Simulation summary

compound & space group & theory & heat of formation [eV atom⁻¹] \\
\hline
CoAl2B6 & R-3m & PBE & -0.03 \\
rhombohedral N$_8$Si$_5$Ti & R$\bar{3}$m & MACE-MPA-0 (machine-learned potential) & -0.98 \\